Simulation summary

formula, symmetry, theory, result
KCdIn6, P4/mmm, DFT (r2SCAN), indium 5p occupation number per atom 2.1; In 5p-band center vs. E_F (occupied states) -2.86 eV
Ca2Pd4CuSb3, P-4m2, DFT (r2SCAN), palladium 4d occupation number per atom 9.4; Pd 4d-band center vs. E_F (occupied states) -3.35 eV; copper 3d occupation number per atom 9.8; Cu 3d-band center vs. E_F (occupied states) -2.28 eV; antimony 5s occupation number per atom 1.6; Sb 5s-band center vs. E_F (occupied states) -9.95 eV
C9H25NOPbSi2, P-1, r2SCAN+rVV10, "nitrogen 2p occupation number per atom 4.5; nitrogen 2p band centre (filled states only, valence band top at zero) -2.26 eV; hydrogen 1s occupation number per atom 0.6; hydrogen 1s band centre (filled states only, valence band top at zero) -4.62 eV; lead 6s occupation number per atom 1.8; lead 6s band centre (filled states only, valence band top at zero) -5.87 eV"
In2Sn2Bi3, Cmmm, r2SCAN+rVV10, indium 5s occupation number per atom 1.4; In 5s-band center vs. E_F (occupied states) -4.50 eV; indium 5p occupation number per atom 1.7; tin 5s occupation number per atom 1.6; Sn 5s-band center vs. E_F (occupied states) -6.71 eV; tin 5p occupation number per atom 2.4
Ca3EuTi4O12, Pm, DFT (r2SCAN), oxygen 2p occupation number per atom 5.0; O 2p-band center vs. E_F (occupied states) -4.89 eV
C7H4FO5PZn2, P2_1/c, r2SCAN+rVV10, "zinc 3d occupation number per atom 9.9; zinc 3d band centre (filled states only, valence band top at zero) -4.08 eV; hydrogen 1s occupation number per atom 0.7; hydrogen 1s band centre (filled states only, valence band top at zero) -4.92 eV; carbon 2p occupation number per atom 2.7; carbon 2p band centre (filled states only, valence band top at zero) -4.00 eV"
Ca2NiPtZn, Imm2, DFT (r2SCAN), nickel 3d occupation number per atom 9.1; Ni 3d-band center vs. E_F (occupied states) -1.41 eV; platinum 5d occupation number per atom 9.4; Pt 5d-band center vs. E_F (occupied states) -3.29 eV; zinc 3d occupation number per atom 10; Zn 3d-band center vs. E_F (occupied states) -7.30 eV
Nb2IrGa, Pmmm, DFT (r2SCAN), gallium 4p occupation number per atom 2.3; Ga 4p-band center vs. E_F (occupied states) -3.45 eV
C38H32As2, C2, r2SCAN+rVV10, "carbon 2p occupation number per atom 3.1; carbon 2p band centre (filled states only, valence band top at zero) -4.93 eV; hydrogen 1s occupation number per atom 0.7; hydrogen 1s band centre (filled states only, valence band top at zero) -5.56 eV; arsenic 4s occupation number per atom 1.5; arsenic 4s band centre (filled states only, valence band top at zero) -8.81 eV"
Y2Pd4InSn, P-3m1, DFT (r2SCAN), yttrium 4d occupation number per atom 1.9; Y 4d-band center vs. E_F (occupied states) -2.50 eV; palladium 4d occupation number per atom 9.3; Pd 4d-band center vs. E_F (occupied states) -3.23 eV; indium 5s occupation number per atom 1.2; In 5s-band center vs. E_F (occupied states) -6.02 eV
La2GaSn2, C2/m, DFT (r2SCAN), lanthanum 5d occupation number per atom 2.1; La 5d-band center vs. E_F (occupied states) -1.93 eV; lanthanum 4f occupation number per atom 0.1; La 4f-band center vs. E_F (occupied states) -1.33 eV; gallium 4s occupation number per atom 1.1; Ga 4s-band center vs. E_F (occupied states) -6.57 eV
Ir2CuSn, Fm-3m, DFT (r2SCAN), tin 5p occupation number per atom 2.7; Sn 5p-band center vs. E_F (occupied states) -4.97 eV
Ti4NbCo, C2/m, DFT (r2SCAN), titanium 3d occupation number per atom 2.9; Ti 3d-band center vs. E_F (occupied states) -1.47 eV; niobium 4d occupation number per atom 4.5; Nb 4d-band center vs. E_F (occupied states) -1.74 eV; cobalt 3d occupation number per atom 7.8; Co 3d-band center vs. E_F (occupied states) -2.46 eV
CoIr3, Pmmm, DFT (r2SCAN), cobalt 3d occupation number per atom 7.7; Co 3d-band center vs. E_F (occupied states) -2.57 eV; iridium 5d occupation number per atom 7.9; Ir 5d-band center vs. E_F (occupied states) -3.87 eV
C11H9BrCl2O2, P-1, r2SCAN+rVV10, "carbon 2p occupation number per atom 2.7; carbon 2p band centre (filled states only, valence band top at zero) -4.95 eV; hydrogen 1s occupation number per atom 0.7; hydrogen 1s band centre (filled states only, valence band top at zero) -5.52 eV; oxygen 2p occupation number per atom 4.4; oxygen 2p band centre (filled states only, valence band top at zero) -3.67 eV"
CsRbSiOSeS, C2/m, r2SCAN+rVV10, "cesium 5p occupation number per atom 6.0; cesium 5p band centre (filled states only, valence band top at zero) -7.50 eV; rubidium 4p occupation number per atom 6.0; rubidium 4p band centre (filled states only, valence band top at zero) -10.19 eV; silicon 3p occupation number per atom 1.5; silicon 3p band centre (filled states only, valence band top at zero) -5.11 eV"
Ba2PdPt3Ga4, P-4m2, DFT (r2SCAN), gallium 4s occupation number per atom 1.4; Ga 4s-band center vs. E_F (occupied states) -6.37 eV; gallium 4p occupation number per atom 2.2; Ga 4p-band center vs. E_F (occupied states) -3.17 eV
cubic CaTiO3, Pm-3m, DFT (r2SCAN), "titanium 3d occupation number per atom 2.0; titanium 3d band centre (filled states only, valence band top at zero) -3.67 eV; oxygen 2p occupation number per atom 5.1; oxygen 2p band centre (filled states only, valence band top at zero) -2.49 eV"
Ti4GaGeN2, P-6m2, DFT (r2SCAN), germanium 4s occupation number per atom 1.4; Ge 4s-band center vs. E_F (occupied states) -9.19 eV; germanium 4p occupation number per atom 2.9; Ge 4p-band center vs. E_F (occupied states) -3.76 eV; nitrogen 2p occupation number per atom 4.1; N 2p-band center vs. E_F (occupied states) -5.72 eV
Y3Pt4Ge4, Immm, DFT (r2SCAN), yttrium 4d occupation number per atom 2.1; Y 4d-band center vs. E_F (occupied states) -2.98 eV; platinum 5d occupation number per atom 9.0; Pt 5d-band center vs. E_F (occupied states) -3.83 eV; germanium 4s occupation number per atom 1.4; Ge 4s-band center vs. E_F (occupied states) -9.44 eV
C17H20O, Cc, r2SCAN+rVV10, "carbon 2p occupation number per atom 2.9; carbon 2p band centre (filled states only, valence band top at zero) -5.16 eV; hydrogen 1s occupation number per atom 0.7; hydrogen 1s band centre (filled states only, valence band top at zero) -5.70 eV; oxygen 2p occupation number per atom 4.3; oxygen 2p band centre (filled states only, valence band top at zero) -4.88 eV"
Mn2FeN2, I4/mmm, DFT (r2SCAN), manganese 3d occupation number per atom 5.3; Mn 3d-band center vs. E_F (occupied states) -3.72 eV; iron 3d occupation number per atom 6.5; Fe 3d-band center vs. E_F (occupied states) -3.24 eV; nitrogen 2p occupation number per atom 4.4; N 2p-band center vs. E_F (occupied states) -5.63 eV
Ce6TiSi2S14, P3, DFT (r2SCAN), "sulfur 3p occupation number per atom 4.6; sulfur 3p band centre (filled states only, valence band top at zero) -3.72 eV"
NiZnSb2, P-3m1, DFT (r2SCAN), antimony 5p occupation number per atom 3.6; Sb 5p-band center vs. E_F (occupied states) -3.88 eV
Ag3AuO2, R-3m, DFT (r2SCAN), "silver 4d occupation number per atom 9.7; silver 4d band centre (filled states only, valence band top at zero) -3.49 eV; gold 5d occupation number per atom 9.4; gold 5d band centre (filled states only, valence band top at zero) -3.47 eV; oxygen 2p occupation number per atom 5.1; oxygen 2p band centre (filled states only, valence band top at zero) -4.73 eV"
Rb5PtAs2, P63/mmc, r2SCAN+rVV10, rubidium 4p occupation number per atom 6.0; Rb 4p-band center vs. E_F (occupied states) -12.79 eV; platinum 5d occupation number per atom 9.2; Pt 5d-band center vs. E_F (occupied states) -2.51 eV; arsenic 4s occupation number per atom 1.8; As 4s-band center vs. E_F (occupied states) -9.97 eV
Sr2Au3, R-3m, DFT (r2SCAN), gold 5d occupation number per atom 9.9; Au 5d-band center vs. E_F (occupied states) -4.48 eV
Ti6IrTe2, P-62m, DFT (r2SCAN), titanium 3d occupation number per atom 3.0; Ti 3d-band center vs. E_F (occupied states) -1.68 eV; iridium 5d occupation number per atom 7.9; Ir 5d-band center vs. E_F (occupied states) -3.60 eV; tellurium 5s occupation number per atom 1.6; Te 5s-band center vs. E_F (occupied states) -13.36 eV
SnSi(PO4)2, C2/m, DFT (r2SCAN), "tin 5s occupation number per atom 1.9; tin 5s band centre (filled states only, valence band top at zero) -3.11 eV; tin 5p occupation number per atom 0.8; tin 5p band centre (filled states only, valence band top at zero) -3.80 eV; silicon 3p occupation number per atom 1.0; silicon 3p band centre (filled states only, valence band top at zero) -7.65 eV"
CsPbGaSe3, Cmcm, r2SCAN+rVV10, "cesium 5p occupation number per atom 6.0; cesium 5p band centre (filled states only, valence band top at zero) -8.67 eV; lead 6s occupation number per atom 1.9; lead 6s band centre (filled states only, valence band top at zero) -7.00 eV; lead 6p occupation number per atom 1.6; gallium 4s occupation number per atom 1.1"
ZnSiF6, R-3, DFT (r2SCAN), "zinc 3d occupation number per atom 10; zinc 3d band centre (filled states only, valence band top at zero) -2.20 eV; silicon 3p occupation number per atom 0.6; silicon 3p band centre (filled states only, valence band top at zero) -4.64 eV; fluorine 2p occupation number per atom 5.7; fluorine 2p band centre (filled states only, valence band top at zero) -2.41 eV"
Cd2(PO4)(OH), P-1, DFT (r2SCAN), "cadmium 4d occupation number per atom 9.9; cadmium 4d band centre (filled states only, valence band top at zero) -6.17 eV; hydrogen 1s occupation number per atom 0.3; hydrogen 1s band centre (filled states only, valence band top at zero) -5.54 eV; phosphorus 3p occupation number per atom 1.0; phosphorus 3p band centre (filled states only, valence band top at zero) -4.88 eV"